Calculated properties

Ag2 Hg1 Se3 Si1 Te1 (space group Cm) by WC (remark: doubtful: it includes the strain energy of another functional's geometry) => formation energy -0.2 eV/atom